With DFT (PBEsol), we obtain for HfSnSSe3 [P3m1] a computed Eg (direct) of 0.878 eV.
Calculations on NbReCo₂P₂ [Pmn2₁] with PET-OMat-S (machine-learned potential) yield a V/N of 12 A^3/atom.